Formula, Space group, Theory, Density [g/cm^3], Nearest-neighbor distance averaged over all atoms [Å], Unit-cell parameter a [Å], Length of lattice vector c [Å], Mean distance between the sulfur site and the 5 closest atoms [Å]
tetragonal scandium silver sulfide ScAgS₂, P-42₁m, DFT (r2SCAN), 4.649, 2.552, 6.354, 3.838, 2.605